Simulation summary

| Crystal | Space group | Theory | Remark | Result |
|---|---|---|---|---|
| AuNiP | P4/nmm | PBEsol | - | lowest optical phonon at the zone centre (negative if imaginary) 40.10 cm⁻¹ |
| ordered BeS$_{0.5}$Te$_{0.5}$ | I-42d | GAM | - | calculated smallest direct gap 2.544 eV |
| GaAlB2N4 | Amm2 | optB86b-vdW | - | volume 8.3 Å³ per atom |
| BaCaAuGa | R3m | r²SCAN+SOC | doubtful | mean Fermi velocity 3.581 10⁵ m/s |